First-principles data

| compound | space group | system | functional | remark | substitution energy [eV] |
|---|---|---|---|---|---|
| Sc2Ag3Ga2 | C2/m, No. 12 | Si-on-Ga substitution, on 1 of 8 sublattice sites | PET-OMat-S (machine-learned potential) | - | -0.07 |
| Ti2SiMoC4 | P3m1, No. 156 | Ge-on-C substitution (next to 1 Si and 3 Ti), on 1 of 16 sublattice sites | LAK | doubtful: it includes the strain energy of another functional's geometry | 3.38 |
| V3CoNi2Si3 | P3m1 | Ga substituting for Si (site 2 of 3), 1 in 12 | MACE-MPA-0 (machine-learned potential) | - | 0.58 |
| CaYB2O6 | R-3, No. 148 | C-on-B substitution, on 1 of 8 sublattice sites | r2SCAN | - | 0.65 |
| Sr2TeH2 | I4/mmm, No. 139 | I-on-Te substitution, on 1 of 9 sublattice sites | PBEsol+D3(BJ) | doubtful: it includes the strain energy of another functional's geometry | 0.11 |
| Mg5ZnGa6 | Immm | In substituting for Mg (site 1 of 3), 1 in 15 | r2SCAN+SOC | doubtful: it includes the strain energy of another functional's geometry | 0.52 |
| MgZrF6 | Fm-3m | Lu substituting for Zr, 1 in 4 | r2SCAN | - | 4.26 |
| Rb2Po3 | Cc, No. 9 | Cs-on-Rb substitution (site 2 of 2), on 1 of 12 sublattice sites | r2SCAN+D3(BJ)-ATM+SOC | doubtful: it includes the strain energy of another functional's geometry | -0.10 |
| MgScIrPt | P4mm | Cd substituting for Mg, 1 in 8 | HSE06 | - | 1.09 |
| Pd8Au3 | C2/m, No. 12 | Ag-on-Au substitution (next to 12 Pd), on 1 of 9 sublattice sites | GAM | doubtful: it includes the strain energy of another functional's geometry | 0.09 |
| Cd5Hg3S8 | P3m1, No. 156 | Te-on-S substitution (site 3 of 8), on 1 of 24 sublattice sites | PET-OMAD-S (machine-learned potential) | - | 0.47 |
| 2H-silver aluminate | - | Re-on-Al substitution, on 1 of 8 sublattice sites | r2SCAN+D3(BJ) | - | 6.94 |
| Cu3AsS4 | I-42m, No. 121 | Bi-on-S substitution, on 1 of 16 sublattice sites | HSE06 | doubtful: it includes the strain energy of another functional's geometry | 2.21 |
| Ba2NiOsO6 | Fm-3m, No. 225 | S-on-O substitution, on 1 of 24 sublattice sites | PBEsol | - | 3.19 |
| SrZn2 | P6/mmm | Ag substituting for Zn, 1 in 24 | r2SCAN+rVV10 | - | -0.01 |
| half-Heusler TiPtGe | F-43m | Na substituting for Pt, 1 in 8 | LDA | doubtful: it includes the strain energy of another functional's geometry | 6.34 |
| LaPdHg | P31m, No. 157 | Co-on-Pd substitution (next to 6 Hg and 3 La), on 1 of 9 sublattice sites | PBEsol | - | 1.67 |
| ZrTiSn2S8 | P2/m, No. 10 | Br-on-S substitution (next to 2 Sn and 1 Ti), on 1 of 16 sublattice sites | PET-OMAD-S (machine-learned potential) | doubtful: it includes the strain energy of another functional's geometry | -0.76 |
| 1T-zirconium ditelluride | - | Ti-on-Zr substitution, on 1 of 9 sublattice sites | HSE06+D3(BJ) | doubtful: it includes the strain energy of another functional's geometry | 0.84 |
| ScNiZn4 | Pmma | W substituting for Sc, 1 in 4 | LDA | doubtful: it includes the strain energy of another functional's geometry | 2.72 |
| MgSc2Ni | P4/mmm, No. 123 | Pb-on-Mg substitution, on 1 of 8 sublattice sites | AM05 | doubtful: it includes the strain energy of another functional's geometry | -1.08 |
| Ba2Nb5O9 | P4/mmm, No. 123 | W-on-Nb substitution (5-fold site), on 1 of 10 sublattice sites | r2SCAN | - | 2.11 |
| CuAl2-type diiron boride | - | Ga-on-Fe substitution, on 1 of 16 sublattice sites | PBEsol | - | 0.84 |
| NbPd6Cu | P4/mmm, No. 123 | Co-on-Cu substitution, on 1 of 4 sublattice sites | PBEsol | - | 0.70 |